TM run on BaMgBiF (P4/nmm), (100) surface, 13.9 Å film (remark: doubtful: it includes the strain energy of another functional's geometry) finished: E_surf = 0.68 J/m²
PET-OMAD-S (machine-learned potential) run on Ca-Y-Pt compound CaYPt2 (Amm2, No. 38), (110) facet, film thickness 10.0 Å finished: E_surf = 0.92 J/m²
r²SCAN+SOC run on InI2 (indium(II) iodide) (Pnna, No. 52), (001) facet, film thickness 5.5 Å (remark: doubtful: it includes the strain energy of another functional's geometry) finished: E_surf = 0.04 J/m²
EAM (force field) run on Ta-W compound TaW3 (Immm, No. 71), (010) facet, film thickness 4.5 Å finished: E_surf = 2.40 J/m²
r²SCAN+D3(BJ)-ATM run on Al3 As2 In2 P3 (Imm2, No. 44), (010) facet, film thickness 8.1 Å finished: E_surf = 0.93 J/m²
DFT-PBEsol run on Hf-Fe-Pt compound Hf4FePt (P4/mcc, No. 124), (101) facet, film thickness 8.3 Å finished: E_surf = 2.08 J/m²
DFT-PBEsol run on SnS (tin(II) sulfide) (P4/nmm, No. 129), (001) facet, film thickness 23.0 Å (remark: doubtful: the reference from which the result counts may be unsound) finished: E_surf = 0.16 J/m²
DFT-r2SCAN run on TiRhAs (titanium rhodium arsenide) (P-62m, No. 189), (10-10) facet, film thickness 11.1 Å finished: E_surf = 2.00 J/m²
HISS run on SrSn2Te3 (strontium tin telluride) (C2/m, No. 12), (010) facet, film thickness 13.7 Å (remark: doubtful: it includes the strain energy of another functional's geometry) finished: E_surf = 0.41 J/m²
DFT (LDA) run on LaBiO4 (lanthanum bismuth oxide) (C2/c, No. 15), (001) facet, film thickness 10.3 Å (remark: doubtful: it includes the strain energy of another functional's geometry) finished: E_surf = 1.13 J/m²
HISS run on Hf-Sn compound Hf8Sn (I4/mmm, No. 139), (110) facet, film thickness 13.4 Å (remark: doubtful: it includes the strain energy of another functional's geometry) finished: E_surf = 2.21 J/m²
DFT-PBEsol run on Y5CuIn4 (P4/mmm), (110) surface, 4.9 Å film finished: E_surf = 1.01 J/m²